1. bixbyite In2O3 in Ia-3, interstitial Cu, charge +1: r2SCAN meta-GGA Cu–O interatomic distance (3 closest O neighbours) 2.18 Å, Cu–O distance (4th to 6th nearest O atoms) 2.43 Å, d(Cu–In) to the closest In atom 2.47 Å, distance from Cu to each of its 2nd to 4th closest In neighbours 2.59 Å
2. B1 magnesium oxide, Cu substitutional on Mg (Cu(Mg)), defect charge of -1: r2SCAN meta-GGA Cu–O interatomic distance (6 closest O neighbours) 2.22 Å, harmonic copper–oxygen stretch constant for the 6 closest oxygen atoms 1.4 eV/Å²
3. beta-gallium oxide in C2/m, Cu substitutional on Ga (Cu(Ga)), oct. Ga site, charge state 0, 2S = 2: GGA-PBEsol Cu–O distance (5th to 6th nearest O atoms) 2.06 Å, radial spring constant between copper and the 5th to 6th closest oxygen atoms 2.4 eV/Å²
4. α-alumina, Cu interstitial (Cu(i)), defect charge of +1: r2SCAN meta-GGA Cu–O interatomic distance (6 closest O neighbours) 2.06 Å, Cu–Al interatomic distance (2 closest Al neighbours) 2.18 Å
5. wurtzite ZnO in P63mc, interstitial Cu, charge +1: HSE06 hybrid DFT d(Cu–O) to the closest O atom 1.80 Å, spring constant for stretching between copper and the closest oxygen atom 16.7 eV/Å², Cu–O distance to the 2nd nearest O atom 1.85 Å, radial Cu–O force constant kr (2nd closest neighbouring O atom) 12.9 eV/Å², d(Cu–Zn) to the closest Zn atom 2.29 Å, spring constant for stretching between copper and the closest zinc atom 6.9 eV/Å²